Calculated properties

HSE06 run on beta-gallium oxide (C2/m), complex of a N substitutional on O and a Zn substitutional on Ga, charge +2, spin 1, on the Ga site with 4 O at a mean 1.84 Å and the O site with 3 Ga at a mean 1.91 Å, about C1 symmetry (remark: such values missed their lab check; the ground state is unsure; not corrected for spin contamination) finished: spin-spin contribution to the zero-field splitting D = 37292 MHz, absolute value of the rhombic ZFS parameter E (spin-spin part) = 222 MHz
DD-PBE0 on HSE06 geometries run on cubic diamond (carbon), substitutional Be atom, 0 charge state, spin-1, near-Cs symmetry (remark: such values missed their lab check; not corrected for spin contamination; D's sign means little) finished: spin-spin contribution to the zero-field splitting D = 2102 MHz, absolute value of the rhombic ZFS parameter E (spin-spin part) = 624 MHz